Simulation summary

Compound & System & experimental value & Theory & Calculated band gap E$_{g}$ [eV] \\
\hline
(001)-oriented NaCl-type cadmium selenide surface & 11.3 Å film & bulk CdSe (hexagonal, P63mc): band gap 1.7 eV & DFT (PBEsol) & 0.00 \\